[HSE] pyrophanite (TiMnO3): total magnetic moment per atom = 0.0 μ_B/atom
[r²SCAN] Al5ZnTi4 (space group P4/m, No. 83): total magnetic moment per atom = 0.0 μ_B/atom
[HSE] CuGeAsS (space group R3m, No. 160): total magnetic moment per atom = 0.0 μ_B/atom
[r²SCAN] Ba2LaCu2TaO8 (space group P4/mmm): total magnetic moment per atom = 0.0 μ_B/atom
[r²SCAN] AlIrMg2 (space group P6_3/mmc, No. 194): total magnetic moment per atom = 0.0 μ_B/atom
[r²SCAN] CoPuSi2 (space group P2_1/m, No. 11): total magnetic moment per atom = 0.0 μ_B/atom
[r2SCAN+rVV10] Fe2Sr2O5 (space group Pbam, No. 55): total magnetic moment per atom = 0.0 μ_B/atom
[HSEsol] Pd4NaCs7I24 (space group Cm, No. 8): total magnetic moment per atom = 0.0 μ_B/atom
[r2SCAN+rVV10] Rb2Te5 (space group C2/m): total magnetic moment per atom = 0.0 μ_B/atom
[r2SCAN+rVV10] GaAlO2 (space group R-3m): total magnetic moment per atom = 0.0 μ_B/atom
[r²SCAN] SnAl2Ti5 (space group Fmmm, No. 69) (remark: the magnetic order is undecided): total magnetic moment per atom = 0.0 μ_B/atom
[r²SCAN] Pt2Ga2Al (space group P-3m1): total magnetic moment per atom = 0.0 μ_B/atom